Crystal  Space group  System  Functional  Remark  Result
gas-phase reaction GeH4 + H2O → GeH3(OH) + H2  -  -  CCSD(T)//PBE0-D3(BJ)  not checked against measurements; the barrier from the reactants' complex may be much higher  single-step enthalpy of the transition state relative to separated reactants at 298 K 207.2 kJ/mol
m-HfO2 (100) slab in vacuum (P21/c, 6 cation layers)  -  adsorbate density 4 H2O/27 Å² on each face  r2SCAN+rVV10  not checked against measurements  average bond length d_avg in cation layer 1 from the surface (mean of both sides of the slab) 2.124 Å; average bond length d_avg in cation layer 2 from the surface (mean of both sides of the slab) 2.127 Å; average bond length d_avg in cation layer 3 from the surface (mean of both sides of the slab) 2.125 Å
clean W(110) vs. a-Si3N4, σ(NH2) = 4.3 nm⁻², σ(NH) = 4.3 nm⁻²  -  initial uptake of Mo(C6H6)2 after the inhibitor aniline (100 Pa; a full layer wherever it stays), precursor pressure of 10 Pa  transition-state theory on rev-vdW-DF2//r2SCAN+rVV10 (no better than guessing on published processes)  this method missed its lab check on sticking probabilities; first steps on ideal surfaces, not a film's selectivity; one patch of a glass that a learned potential made; the limits are for a further step that takes 1 s or no time; the slab has a lower form; this approach missed its lab check on selectivity; uptake on Si3N4 may be too low; uptake on W(110) is rough  lower bound on the uptake rate on W(110) relative to that on Si3N4 at 150 °C, as log10 9.2; lower bound on the uptake rate on W(110) relative to that on Si3N4 at 250 °C, as log10 7.5; lower bound on the uptake rate on W(110) relative to that on Si3N4 at 350 °C, as log10 6.4; upper estimate of log10 of the uptake rate on W(110) relative to Si3N4 at 150 °C 12.8; upper estimate of log10 of the uptake rate on W(110) relative to Si3N4 at 250 °C 10.3; upper estimate of log10 of the uptake rate on W(110) relative to Si3N4 at 350 °C 8.6
Li4Ba3Bi4  Immm  r²SCAN geometry, a < b < c setting  PBEsol + Boltzmann transport with a constant mean free path  the same calculation in r2SCAN missed its lab check; without dispersion, so weakly bound layers or chains may lie too far apart; so anisotropic that a polycrystal's value can lie far from the mean  apparent Hall density at T = 295 K based on the magnitude of the average R_H 0.126 ×10²² cm⁻³; 295 K Hall mobility per nm of MFP 6.42 cm2/V·s
splitting of CCCCC* into co-products CCC* and C2* on the (10-15) face of ruthenium  -  -  harmonic transition-state theory on RPBE//rev-vdW-DF2  -  log10(k_f/s⁻¹) at 200 °C 5.1; log10(k_f/s⁻¹) at 300 °C 6.6; log10(k_f/s⁻¹) at 400 °C 7.7; log10 of the site-normalized backward rate constant in s⁻¹ at unit coverages, 300 °C -1.8
cristobalite-like GeSe2  I-42d  In on Ge's site  DD-RSH-CAM  a lower state may be missing; a charge may not be stable; this method missed its lab check  (1+/0) CTL above the VBM 0.39 eV; (1+/0) CTL below the CBM 2.48 eV; (0/1-) CTL above the VBM 0.47 eV; (0/1-) CTL below the CBM 2.40 eV
the gas-phase reaction AuMe3(py) → AuMe3 + pyridine  -  py: pyridine  r2SCAN-D4//PBE0-D3(BJ)  this method missed its lab check  reaction enthalpy for bond cleavage at 298 K 124.5 kJ/mol
surface reaction TiI4(ads) + AlI2(ads) → AlI3(ads) + TiI3(ads) on Al-terminated Al3Ti(110)  -  -  RPBE//rev-vdW-DF2  close to its periodic image, so may depend on the cell's size; further bonds break past the saddle  energy barrier measured from the isolated adsorbed reactants 0.54 eV
gas-phase dissociation Rh(acac)(CO)⁻ → Rh(CO)⁻ + acac  -  acac: acetylacetonato  ωB97M-V//ωB97X-D3(BJ)  not checked against measurements  0 K dissociation energy 3.90 eV
cyclo[C(CH2CH3)(SiH3)CHCHCHCH] ring on Ni-terminated Ni2Si(100), δ phase, axes ordered b < a < c  -  -  r2SCAN+rVV10//rev-vdW-DF2  the same calculation in rev-vdW-DF2 missed its lab check  E_ads (negative if bound) -3.50 eV; ΔE_f (vs. CH4(g), SiH4(g), H2(g)) 4.67 eV
Hf0.5Zr0.5O2 in space group Pca2₁ (No. 29)  -  in-plane lattice fixed to the polar phase's (001) plane at +2% biaxial strain, most stable orientation of this phase, one Hf16Zr16O64 special quasirandom structure  r2SCAN+rVV10  -  effective coordination of Hf atoms 6.7; mean bond distance of Hf to its bonded neighbours 2.141 Å; effective coordination of Zr atoms 6.6; mean bond distance of Zr to its bonded neighbours 2.154 Å; effective coordination of O atoms 3.4; mean bond distance of O to its bonded neighbours 2.147 Å
the gas-phase oxidative addition Ru(CO)4 + HCl → RuHCl(CO)4  -  -  PW6B95-D3(BJ)//ωB97X-D3(BJ)  the same calculation in ωB97M-V missed its lab check on activation energies; part of the path wasn't followed, so the barrier may be higher  enthalpy barrier at 298 K for the singlet channel relative to the free reactants -7.5 kJ/mol
amorphous SiO2 of low density  -  reaction Si-O + HF → Si-F + H-O of one molecule with one Si-O bond, at one 1.61 Å bond picked as typical, with the attacked Si bonded to 4 O, and the leaving O to 2 Si at an angle of 146° to the bond  PBE0-D3(BJ) on r2SCAN+rVV10 geometries  barely checked against measurements; the glass is a bond-switching model; probably about 0.2 eV too low, to judge by coupled cluster on molecules; the attacked bond doesn't fully break  E(TS) − E(free molecule) − E(empty glass) 1.09 eV; E_act with respect to the molecule's most favorable state next to the bond 1.40 eV
corundum (alumina)  -  C–vacancy complex (C_Al–V_O), charge +1, atom: O with 1 C at 1.34 Å and 2 Al at 1.96 to 2.24 Å, 1.3 Å from the defect  DFT-r2SCAN  -  ground-state Bader charge of O -1.42 e; shift in the QTAIM atomic charge of O from its value in the defect-free crystal 0.25 e
clean monoclinic ZrO2(-111) surface  -  surface Zr atom (bonded to 6 O, and to Cl of the adsorbate; 1.3 Å below the adsorbate-free surface's top heavy atom) beside the adsorbed product of the step MoO2Cl2 → MoO2Cl* + Cl*, surface coverage 0.75 nm⁻²  PBEsol ΔSCF on r2SCAN+rVV10 geometries  its lab check passed, but had no case like this; its calibration, in a metal, may not carry over; the product may have lower forms; less sure for a transition metal in a compound  BE(Zr 3d5/2) relative to E_vac of the surface prior to adsorption (single-line experimental calibration) 186.46 eV
one N atom replacing one O atom in a-InGaZnO4 at a reduced density of 5.24 g/cm³  -  O site with Ga–O = 1.91 Å, Zn–O = 1.95 Å and In–O = 2.17 Å before defect formation  DD-PBE0  a learned potential made the glass; not checked against measurements, and a related check on crystals missed; a single hole may be bound too weakly; one site in one model  (1+/0) CTL below the CBM 2.38 eV; (0/1-) CTL below the CBM 1.59 eV; (1+/0) CTL above the VBM 1.54 eV; (0/1-) CTL above the VBM 2.33 eV
reaction MoO(acac)2* → Mo(acac)2* + O* on Mo(110)  -  acac: acetylacetonate  r2SCAN+rVV10//rev-vdW-DF2  this method puts whole depositions too far uphill  ΔE_rxn (species adsorbed separately) -0.97 eV
gaseous SOI2⁺  -  doublet, rearranged, cation of: diiodooxosulfur  ωB97X-D3(BJ)  -  S–O distance 1.426 Å; shortest S–I interatomic distance 2.487 Å
(Al_Hf, V_O) defect pair at the 180° domain wall parallel to (100) in the polar orthorhombic Pca2₁ phase of Hf0.5Zr0.5O2  -  tetragonal distortion pattern reversed, polar layers aligned, cation layers alternating along c, charge state +1, defect pair at (0, 0, 0) and (-0.25, -0.25, 0.25) in the nonpolar parent cell, 3-fold coordinated O site, wall area 51 Å² per pair  r2SCAN+rVV10  not checked against measurements; uncorrected for its images' field, which can attract the wall  energy difference between the two domains (absolute value) 0.017 eV
ordered Sc0.125Al0.875N  Cm  Re substitutional on Sc (Re_Sc), ordered structure, atoms exchanged with the bulk elements  DFT-HSE06  a hybrid suits this metal reservoir poorly; not checked against measurements  energy of defect formation with the Fermi level at the gap centre 6.10 eV; thermodynamically stable charge state at E_F = E_VBM + E_g/2 1 e; defect formation energy of the +4 charge state for E_F at the valence band edge -0.50 eV; defect formation energy of the +3 charge state for E_F at the valence band edge -0.13 eV; defect formation energy of the +2 charge state for E_F at the valence band edge 0.81 eV; defect formation energy of the +1 charge state for E_F at the valence band edge 3.41 eV
Pt2Al3  P-3m1  r2SCAN structure  DFT-r2SCAN  -  ρλ along the a axis at constant λ 14.4 ×10⁻¹⁶ Ω m²; resistivity–mean free path product for transport along c, constant-λ approximation 28.6 ×10⁻¹⁶ Ω m²; resistivity scaling figure of merit ρλ (constant-λ approximation, from orientation-averaged σ) 17.2 ×10⁻¹⁶ Ω m²
ferroelectric lithium niobate  -  Cu substitutional on Li (Cu_Li)  DFT-r2SCAN  -  distance between Cu and its nearest neighbor O in the +4 charge state 1.89 Å; off-center displacement of Cu (charge state +4) 0.23 Å; distance between Cu and its nearest neighbor O in the +3 charge state 1.89 Å; off-center displacement of Cu (charge state +3) 0.21 Å; distance between Cu and its nearest neighbor O in the +2 charge state 1.99 Å; off-center displacement of Cu (charge state +2) 0.17 Å
rock-salt magnesium oxide  -  interstitial Zn atom (Zn_i)  G₀W₀@r2SCAN + r2SCAN relaxation energies  a lower state may be missing; the host's gap may be too narrow; not converged with the cell's size; not checked against measurements  (2+/1+) CTL above the VBM 5.96 eV; (1+/0) CTL above the VBM 6.21 eV
gaseous phosphorus trifluoride (PF3)  -  F atom (bonded to P; one of 3 alike), isolated molecule  r2SCAN+rVV10  -  internuclear distance of the fluorine-phosphorus bond 1.57 Å